According to PBEsol, ZrN [P63/mmc, #194] (-1.6% biaxial strain in the (0001) plane) has a density of states within about 0.2 eV of the Fermi level of 0.278 states/eV per atom, an energy relative to the unstrained cell of 11.71 meV/atom and a mean in-plane stress, positive in tension of -9.665 GPa.

According to rev-vdW-DF2, CdSnSe2 [P4mm, #99] (on the lattice of CdSnS2) has a density of states within about 0.2 eV of the Fermi level of 0.316 states/eV per atom and a mean Fermi velocity of 4.185 10⁵ m/s.

At the PBEsol level, VSnS4 [Cmmm] shows a density of states within about 0.2 eV of the Fermi level of 0.394 states/eV per atom, a spin polarisation near the Fermi level of 64.11 % and a largest spin moment on one atom of 1.099 μB.

According to PBEsol, MgSc2Ga2 [P4/mbm, #127] (+1% biaxial strain in the (001) plane) has a density of states within about 0.2 eV of the Fermi level of 0.760 states/eV per atom and a mean in-plane stress, positive in tension of 0.656 GPa.

At the r2SCAN level, TiNbO4 [Cmmm, #65] shows a density of states within about 0.2 eV of the Fermi level of 0.558 states/eV per atom.

At the PBEsol level, WHfCN [P4/mmm, #123] (on the lattice of TiHfCN) shows a density of states within about 0.2 eV of the Fermi level of 0.484 states/eV per atom and a mean Fermi velocity of 6.549 10⁵ m/s.

At the PBE level, GaS [Fm-3m] shows a density of states within about 0.2 eV of the Fermi level of 0.440 states/eV per atom.

At the r2SCAN level, Bi2TiAlO6 [P4/mmm, #123] (at 3 GPa) shows a density of states within about 0.2 eV of the Fermi level of 0.287 states/eV per atom.

According to optB88-vdW, MgZnS2 [P4/mmm, #123] (on the lattice of MgZnSe2) (remark: doubtful) has a density of states within about 0.2 eV of the Fermi level of 0.068 states/eV per atom.

At the r2SCAN level, Ni6Ge2P [P-62m, #189] (-1% biaxial strain in the (0001) plane) shows a density of states within about 0.2 eV of the Fermi level of 0.223 states/eV per atom.

According to PBEsol, V2SiN [P4/mmm] (remark: not the ground state) has a density of states within about 0.2 eV of the Fermi level of 0.882 states/eV per atom, a mean Fermi velocity of 3.564 10⁵ m/s, a spin polarisation near the Fermi level of 4.57 % and a largest spin moment on one atom of 0.183 μB.

According to PBEsol, Co2Pd2SiGe [P3m1, #156] has a density of states within about 0.2 eV of the Fermi level of 0.648 states/eV per atom.

At the rev-vdW-DF2 level, HfTaNbC3 [P3m1, #156] (-3% uniaxial strain along [0001]) shows a density of states within about 0.2 eV of the Fermi level of 0.253 states/eV per atom, an energy relative to the unstrained cell of 15.43 meV/atom and a uniaxial stress, positive in tension of -14.36 GPa.

According to r2SCAN, PbCuS2 [P4/mmm, #123] has a density of states within about 0.2 eV of the Fermi level of 0.554 states/eV per atom and a mean Fermi velocity of 5.037 10⁵ m/s.

According to PBE, TiZrN2 [P-6m2, #187] has a density of states within about 0.2 eV of the Fermi level of 0.273 states/eV per atom.

According to rev-vdW-DF2, CrVSe2Te2 [P-6m2, #187] (+3% biaxial strain in the (0001) plane, other dimensions held) has a density of states within about 0.2 eV of the Fermi level of 0.689 states/eV per atom, a spin polarisation near the Fermi level of 41.25 %, a largest spin moment on one atom of 2.306 μB, an energy relative to the unstrained cell of 24.29 meV/atom and a mean in-plane stress, positive in tension of -0.624 GPa.

According to rSCAN, Sn2GeSi [R3m, #160] has a density of states within about 0.2 eV of the Fermi level of 0.151 states/eV per atom and a mean Fermi velocity of 4.945 10⁵ m/s.

At the LDA level, Hf3AlC [Pm-3m, #221] (on the lattice of Ti3AlC) shows a density of states within about 0.2 eV of the Fermi level of 0.323 states/eV per atom.

At the WC level, Rh2ZnGe3 [Fmm2, #42] shows a density of states within about 0.2 eV of the Fermi level of 0.465 states/eV per atom.

At the PBEsol level, WMoCSi [P3m1, #156] (-1% biaxial strain in the (0001) plane) shows a density of states within about 0.2 eV of the Fermi level of 0.376 states/eV per atom, a mean Fermi velocity of 4.300 10⁵ m/s, an energy relative to the unstrained cell of 4.407 meV/atom and a mean in-plane stress, positive in tension of -5.196 GPa.

According to PBEsol, NiAs-type MoN (-3% uniaxial strain along [1-100]) has a density of states within about 0.2 eV of the Fermi level of 0.491 states/eV per atom and a mean Fermi velocity of 6.715 10⁵ m/s.

At the revPBE level, NaLiNb2Se6 [R32, #155] shows a density of states within about 0.2 eV of the Fermi level of 0.210 states/eV per atom.

According to PBEsol, YPb3 [Pm-3m, #221] (on the lattice of CaPb3) (remark: doubtful: the k-mesh, or the interpolation on it, may be too coarse) has a density of states within about 0.2 eV of the Fermi level of 0.523 states/eV per atom and a mean Fermi velocity of 6.010 10⁵ m/s.

At the PBE level, TiSi [Cmmm] (+1% uniaxial strain along [100]) shows a density of states within about 0.2 eV of the Fermi level of 0.560 states/eV per atom, an energy relative to the unstrained cell of 0.316 meV/atom and a uniaxial stress, positive in tension of 1.027 GPa.

At the MS2 level, SiSn [P-3m1, #164] shows a density of states within about 0.2 eV of the Fermi level of 0.222 states/eV per atom and a mean Fermi velocity of 4.755 10⁵ m/s.

At the PBEsol level, TaRu2Al [P4/mmm, #123] shows a density of states within about 0.2 eV of the Fermi level of 0.241 states/eV per atom and a mean Fermi velocity of 4.504 10⁵ m/s.

At the BLYP level, ZrTaTi2Si4 [Pmmm] (-1.2% biaxial strain in the (100) plane) shows a density of states within about 0.2 eV of the Fermi level of 0.528 states/eV per atom.

According to LDA, HfPt5 [F-43m] (at 10 GPa) has a density of states within about 0.2 eV of the Fermi level of 0.529 states/eV per atom.

At the LAK level, ThIrZn [P-62m, #189] shows a density of states within about 0.2 eV of the Fermi level of 0.635 states/eV per atom.

At the r2SCAN level, PtSn4 [Ccce, #68] (-1.5% uniaxial strain along [001]) shows a density of states within about 0.2 eV of the Fermi level of 0.314 states/eV per atom.

According to rev-vdW-DF2, Zr2CSn MAX phase [P63/mmc] (+1.6% uniaxial strain along [11-20]) has a density of states within about 0.2 eV of the Fermi level of 0.391 states/eV per atom.

According to PBE, Pt2GeSi [Pmc21, #26] (-4.5% uniaxial strain along [010]) has a density of states within about 0.2 eV of the Fermi level of 0.242 states/eV per atom, an energy relative to the unstrained cell of 15.38 meV/atom and a uniaxial stress, positive in tension of -6.635 GPa.